{"compound": "non-crystalline InGaZnO4", "system": "In atom (neighbours O at 2.03, 2.10, 2.12, 2.17 and 2.24 Å; nearest metal Ga at 2.96 Å; 4.79 Å from the defect) at an O vacancy (charge +1; the missing O was bonded to 1 In, 1 Ga and 2 Zn; nearest metals Ga at 1.8 Å, Zn at 2.1 Å, Zn at 2.1 Å, In at 2.7 Å and In at 3.2 Å)", "method": "LAK on r2SCAN geometries", "remark": "a learned potential made the glass; this form is never the stable one in HSE06", "net s spin on the atom (in its PAW sphere) [electrons]": 0.002, "net p spin on the atom (in its PAW sphere) [electrons]": 0.001, "net d spin on the atom (in its PAW sphere) [electrons]": 0.000}